Computed values

With optB86b-vdW on r²SCAN geometries, we obtain for vacancy-mediated migration of Co in TiSi₂ (Fddd) (begun from Co on an Si site and an Si vacancy, lowest pair with Co relocated to an Ti site, axis convention c > b > a) a Co magnetic moment at the saddle point of 0 Bohr magnetons.
Calculations on the solute Co on the (111) surface of Pt (Fm-3m) (unreconstructed, with the B step (close-packed, with a triangular microfacet), on the vicinal (332) surface with terraces 12.8 Å wide, one Co per 8.3 Å of step, with Co as an adatom on the terrace, in an hcp hollow) with PBEsol yield a local magnetic moment on Co of 2.2 Bohr magnetons.